Simulation summary

* B on Si's site with added H near the interface of amorphous SiO2 on amorphous InGaZnO4 (model 2), 3.0 Å into the amorphous SiO2 from interface 1: r2SCAN meta-GGA (remark: one site in one model; one charge is only metastable; the same calculation in HSE06 missed its lab check) transition level above valence band of amorphous InGaZnO4 (+1/0) -1.78 eV